We ran r2SCAN ΔSCF on r2SCAN+rVV10 geometries on a surface Zn atom (bonded to 4 O; 1.2 Å below the adsorbate-free surface's top heavy atom; one of 4 alike) beside reacted Si2Cl6 (split into Cl5Si2 (on O) and Cl (on Zn)) on hydroxylated w-ZnO(0001) with a bridging OH coverage of 5.6 nm⁻² (coverage 0.92 per nm²) (remark: its lab check passed, but had no case like this; the slab has an unscreened polarization field; the slab's own field lowers the top's lines by roughly 0.2 eV against the substrate's; its calibration, in a metal, may not carry over; other products may be lower) and found that its core-level Zn 2p3/2 binding energy (from the vacuum level of the adsorbate-free surface, calibrated to one measured line) is 1024.45 eV. When a Zn atom (bonded to 2 O of the surface) of the adsorbed product of the step O-H* + O-ZnEt* → (O)2Zn* + C2H6 (earlier: ZnEt2 binds at O-H and loses Et as C2H6) on hydroxylated monoclinic HfO2(-111) surface (2.3 terminal OH/nm², 2.3 bridging OH/nm²) (coverage 0.76 per nm²) is calculated with HSE06 ΔSCF on r2SCAN+rVV10 geometries (remark: its lab check passed, but had no case like this; its calibration, in a metal, may not carry over; the product may have lower forms), the core-level Zn 2p3/2 binding energy (from the vacuum level of the adsorbate-free surface, calibrated to one measured line) is 1028.10 eV. When a Zn atom (bonded to 2 C, and to 2 Si and 2 Ti of the surface) of intact adsorbed ZnMe2 on bare C54-phase TiSi2(001) (coverage 0.64 per nm²) is calculated with RPBE ΔSCF on r2SCAN+rVV10 geometries (remark: its lab check passed, but had no case like this; the thin slab distorts; the surface is metastable, as it has a lower form; its calibration, in a metal, may not carry over), the core-level Zn 2p3/2 binding energy (from the Fermi level, calibrated to one measured line) is 1021.55 eV. We ran r2SCAN ΔSCF on r2SCAN+rVV10 geometries on a Zn atom (in C2H5Zn; bonded to C, and to 3 Co of the surface) of the adsorbed product of the step ZnEt2 → ZnEt* + Et* on bare Co(0001) (coverage 1.19 per nm²) (remark: its lab check passed, but had no case like this; its calibration, in a metal, may not carry over; the product may have lower forms) and found that its core-level Zn 2p3/2 binding energy (from the Fermi level, calibrated to one measured line) is 1021.19 eV.